DFT results

- In5 La6 Mg1 (space group Cmmm): DFT (r2SCAN) absorption of a small sphere in water (400 to 700 nm) 18 μm²/μm³, absorption of a small sphere in water (700 to 1350 nm) 4.3 μm²/μm³